{"formula": "CdMnSe2", "sg": "Cm", "xc": "GGA-PBEsol", "cell volume per atom [Å³/atom]": 26}
{"formula": "B2 NiAl", "sg": "Pm-3m", "case": "-1% uniaxial strain along [110]", "xc": "r2SCAN+rVV10", "density of electronic states g(E) within roughly 0.2 eV on either side of the Fermi level [states/eV per atom]": 0.412, "average vF [10⁵ m/s]": 7.087}
{"formula": "TiNiGe2", "sg": "Pmn2_1", "xc": "SCAN", "density of electronic states g(E) within roughly 0.2 eV on either side of the Fermi level [states/eV per atom]": 0.442}
{"formula": "Ga3AlIn2N6", "sg": "P31m", "xc": "GGA-PBEsol", "harmonic mean of the directional hole effective masses [m_e]": 0.381}
{"formula": "ordered Ge0.25Si0.75O2", "sg": "Pmmm", "case": "sheared by +2.25% between the [001] and [100] axes", "xc": "rigid-ion Morse (force field)", "remark": "without LO-TO splitting", "maximum zone-center phonon frequency (no LO-TO splitting) [1/cm]": 1024}
{"formula": "SnGe3Si8", "sg": "P3m1", "case": "-2.4% biaxial strain in the (0001) plane", "xc": "GFN1-xTB (tight binding)", "cell volume per atom [Å³/atom]": 22}
{"formula": "Li4NbO4", "sg": "I4/m", "case": "biaxially strained by +3% in the (001) plane", "xc": "GGA-PBEsol", "density of electronic states g(E) within roughly 0.2 eV on either side of the Fermi level [states/eV per atom]": 0.029, "strain energy [meV atom⁻¹]": 7.712, "average in-plane stress (tensile positive) [GPa]": 4.303}
{"formula": "AuHgGe8", "sg": "C222", "xc": "GGA-PBEsol", "remark": "doubtful: it includes the strain energy of another functional's geometry", "formation energy [eV atom⁻¹]": 0.2}